First-principles data

| crystal | space group | case | theory | remark | result |
|---|---|---|---|---|---|
| LiYGa4 | P-6m2 | r2SCAN structure | r2SCAN + SOC | - | ballistic conductance per unit area across the (0001) plane 0.0695 ×10¹⁵ S/m²; ballistic conductance per unit area across the (101̄0) plane 0.0823 ×10¹⁵ S/m²; ballistic conductance per unit area across the (112̄0) plane 0.0827 ×10¹⁵ S/m²; ballistic conductance per unit area across the (101̄1) plane 0.0816 ×10¹⁵ S/m² |
| 4H-SiC | P63mc | interstitial Ni, 4H polytype, charge +1, spin 1/2, about Cs symmetry, nucleus: Si with 4 C at 1.85 to 2.00 Å and 1 Ni at 2.26 Å, 2.26 Å from the atom with the most spin | PBEsol on HSE06 geometries | - | atomic spin population (Voronoi partitioning) 0.018 electrons |
| OH-terminated a-SiO₂, 4.1 OH/nm² | - | etch step (*O)3Si(OH) + FNO(g) → (*O)3SiF + OH(NO)(g) (FNO replacing OH), one Si at the site coordinated before the step to O at 1.59, 1.61, 1.64 and 1.65 Å, 1.45 nm² simulation cell | r2SCAN+rVV10 | one patch of a glass that a learned potential made; one site of one small amorphous model; the saddle may be that of another motion; the surface is metastable, as it has a lower form | ΔE_ZPE for the barrier measured from the adsorbed state 0.02 eV; ΔZPE‡ (separated reactants → TS) 0.06 eV |
| reaction 8 Mo(s) + (CH3)2NNH2(g) → 2 Mo2C(s) + 2 Mo2N(s) + 4 H2(g) | - | - | RPBE//rev-vdW-DF2 | not checked against measurements | electronic energy of reaction -1.41 eV; Gibbs reaction energy at 200 °C, all gases at 1 bar each -3.95 eV; Gibbs reaction energy at 300 °C, all gases at 1 bar each -4.28 eV; Gibbs reaction energy at 400 °C, all gases at 1 bar each -4.63 eV |
| O-vacancy defect in low-density a-InGaZnO₄ (5.53 g cm⁻³) | - | 168-atom model no. 2, EF = E_CBM, chemical potential from ½O₂ | DD-PBE0 | a learned potential made the glass; not checked against measurements | formation energy of the most stable site plus percolation barrier for migration, charge +2 5.09 eV |
| gaseous B(SiH3)Cl2 | - | name: dichloro(silyl)borane | ωB97M-V without VV10//ωB97X-D3(BJ) | not checked against measurements | mean static electronic polarisability 10.7 Å3 |
| first intermediate in the aqueous cleavage of the Si-O bond of Si(CH2SiH3)(OH)2-OSiH3 (a cluster model of a low-k film or a silane's monolayer) by HF | - | 3 further explicit waters, etchant at 1 mol/L, associative path; at this point: adduct | B3LYP-D4/C-PCM | - | r(Si–O_leaving) 1.743 angstrom; Si–F distance to the incoming group 1.802 angstrom; bond angle between the newly attached and departing groups 175 deg |
| CH₃C(O)CHO/Cu(111) | - | - | detailed balance with unit sticking on r2SCAN+rVV10//rev-vdW-DF2 | the same calculation in rev-vdW-DF2 missed its lab check on binding energies | log10 k_des (s⁻¹) at 200 °C 1.5; log10 k_des (s⁻¹) at 300 °C 4.4; log10 k_des (s⁻¹) at 400 °C 6.5 |
| tin-doped monoclinic ZrO₂, S.G. P21/c, 6.25% cation-site doping, 1.56% of O sites vacant and uncompensated | - | fully relaxed, single Zr₃₀Sn₂O₆₃ SQS | r2SCAN+rVV10 | - | average effective coordination number of Sn 5.5; average bond distance of Sn to its bonded neighbors 2.175 angstrom; average effective coordination number of Zr 6.6; average bond distance of Zr to its bonded neighbors 2.139 angstrom; average effective coordination number of O 3.4; average bond distance of O to its bonded neighbors 2.140 angstrom |
| free-standing (101) slab of tetragonal (P42/nmc) ZrO₂ with 8 cation layers | - | indexing cell: 3.6 × 3.6 × 5.2 Å, surface substitution: O → 2 F, count on each face: 4 per 45 Å² cell | r2SCAN+rVV10 | not checked against measurements; it may have no barrier to the lower form; only metastable | effective coordination number in cation layer 7, counted from the surface with the higher vacuum level 6.5; effective coordination number in cation layer 8, counted from the surface with the higher vacuum level 6.3 |
| InP | - | Ru_In, N_defect = 1e20 cm^-3, charge state +1, free-carrier scattering omitted | HSE06 (partly with r2SCAN force constants) + T-matrix and Boltzmann transport | the same calculation in r2SCAN missed its lab check on dopants that give free carriers; from a small supercell, whose images affect the defect strongly | κL (300 K, defect mass perturbation only) 67.9 W/mK |
| isolated aluminum atom on a free-standing hexagonal BN monolayer with a divacancy | - | initial adsorption site, periodic layer of 70 atoms per supercell | r2SCAN+rVV10 | - | highest occupied level relative to vacuum on the atom side -4.36 eV; LUMO energy referenced to vacuum at the atom-bearing face -2.66 eV |
| Si(100)-(2×1), with one H on each dimer atom | - | F atom (in F4S, which has no bond to the surface; bonded to S; F-S 1.56 Å; one of 2 alike) of reacted SF6 (split into F4S (with no bond to the surface) and 2 × F (on Si)), coverage 0.85 per nm² | r2SCAN+rVV10 | other products may be lower | Δz above the uppermost heavy atom of the adsorbate-free surface 3.9 angstrom |
| amorphous Si₃N₄ surface with 4.3 NH₂ nm⁻² and 4.3 NH nm⁻² | - | reaction [C2H2N3]* + Ru(EtCp)2 → EtCp* + [C2H2N3]Ru(EtCp) (Ru(EtCp)2 = bis(ethylcyclopentadienyl)ruthenium) at a full inhibitor layer of 1,2,4-triazole (bound by triazole + NH2* → C2H2N3* + NH3; 3.4 per nm²), at a gas pressure of 10 Pa, in a 1.16 nm² simulation cell | transition-state theory on rev-vdW-DF2//r2SCAN+rVV10 | not checked against measurements; from a constrained structure, not a true saddle; its edge-sharing tetrahedra may be unusually reactive; one patch of a glass that a learned potential made; the slab has a lower form; with estimated vibrations | base-10 logarithm of the unimolecular rate constant from the adsorbed state in s⁻¹ at 250 °C -33.1 |
| the aqueous cleavage of the Si-F bond of SiH3-F by water (helped by HF) | - | 3 further explicit waters, etchant at 1 mol/L, associative path | PBE0-D3(BJ)/SMD//B3LYP-D4 | this method missed its lab check | Δ‡G at 25 °C (greatest increase from the reactants or any preceding local minimum) 59.4 kJ/mol; log10 k (Eyring, per bond, k in s⁻¹, 25 °C, 1 M etchant) 2.4 |
| gaseous Zn(OiPr) | - | name: isopropoxozinc | ωB97M-V//ωB97X-D3(BJ) | - | zinc 4s content of the orbital containing the added electron in the relaxed negative ion 66 %; oxygen 2p content of the orbital containing the added electron in the relaxed negative ion 20 %; share of the attached electron's orbital in the relaxed anion not accounted for by the isolated atoms' occupied shells 9 %; rms radius of the added electron's orbital at the anion equilibrium geometry 2.1 angstrom |